First-principles data

[DFT-PBEsol] AgLi₂HF₂ (P3̄m1) (remark: doubtful): density of states N(E) averaged over approximately EF ± 0.2 eV = 0.083 states/eV per atom
[DFT-PBE] Cu₃K₃As₂ (R3̄m): volume per atom = 25.4 Å3/atom
[DFT-PBEsol] cubic rhenium trioxide (Pm3̄m), +2% [001] uniaxial strain (remark: without LO-TO splitting): highest-frequency Γ mode without LO–TO splitting = 716 cm^-1
[DFT (LDA)] Ag (silver) (R3̄m): density of states N(E) averaged over approximately EF ± 0.2 eV = 0.280 states/eV per atom, average band velocity magnitude at EF = 13.18 10⁵ m/s
[vdW-DF-cx] MoW₃S₈ (Pm): density of states N(E) averaged over approximately EF ± 0.4 eV = 0.299 states/eV per atom
[r²SCAN+rVV10] Sn₂SbTaO₆ (Pmm2): volume per atom = 15.4 Å3/atom
[DFT-r2SCAN] CdSnO3 (C2/m), -3% biaxial strain in the (001) plane, other dimensions held: ⟨dNN⟩ = 2.045 angstrom, shortest Sn nearest-neighbour distance = 1.964 angstrom, first-shell Sn bond distance (max.) = 2.098 angstrom
[PBE+U] GeSiO₄ (F4̄3m): Poisson's ratio (Hill) = 0.357, polycrystalline longitudinal sound velocity = 8.694 km/s, speed of sound (shear waves, polycrystal) = 4.098 km/s, Debye temperature from elastic constants = 512.4 K